At the DFT-PBE level, the Ge_Al defect (site 1 of 2) in In2GaAl2Sb5 (Cm) (1-in-6 replacement) (remark: doubtful) shows an energy of substitution of 0.81 eV.

At the r²SCAN+rVV10 level, Ga substituting for Ni in ilmenite NiTiO3 (R-3) (1 in 8) shows an energy of substitution of -0.74 eV.

According to revPBE+D3(BJ), the N_O defect (site 4 of 4) in MgZn2O3 (Pmm2) (1-in-24 replacement) (remark: doubtful: it includes the strain energy of another functional's geometry) has an energy of substitution of 4.98 eV.

According to MACE-MPA-0 (machine-learned potential), Pt substituting for Pd in PdSbTe (P213) (1 in 8) has an energy of substitution of -0.15 eV.

According to MACE-MPA-0 (machine-learned potential), the Al_Cd defect in CdHgSTe (R3m) (1-in-7 replacement) has an energy of substitution of -0.60 eV.

At the DFT-PBEsol level, the Hf_Nb defect in niobium (1-in-32 replacement) shows an energy of substitution of 0.22 eV.

At the DFT-PBE level, the In_Ti defect in Mn2TiSnO6 (R3) (1-in-4 replacement) shows an energy of substitution of 4.52 eV.

According to MACE-MPA-0 (machine-learned potential), the Cd_Al defect (site 7 of 8) in Al8Se5S3 (Pm) (1-in-16 replacement) (remark: doubtful: it includes the strain energy of another functional's geometry) has an energy of substitution of 1.36 eV.

According to PET-OMat-S+D3(BJ) (machine-learned potential), the S_Cl defect in Ti2N2ClBr (R3m) (1-in-4 replacement) has an energy of substitution of 1.74 eV.

At the DFT-r2SCAN level, Sc substituting for Ta in L12 TaCo3 (Pm-3m) (1 in 8) shows an energy of substitution of 0.77 eV.

At the MACE-MPA-0 (machine-learned potential) level, the P_C defect (next to 3 Si and 1 Sn) in Sn2Si3C4Ge (P3m1) (1-in-16 replacement) shows an energy of substitution of -0.67 eV.

At the PBEsol+D3 level, the Cl_S defect in zinc blende ZnS (1-in-16 replacement) shows an energy of substitution of 2.08 eV.